Simulation summary

PW91 gives B1 sodium iodide (+2.4% biaxial strain in the (110) plane) an E_strain of 3.262 meV/atom and a mean biaxial stress (tension positive) of 0.618 GPa.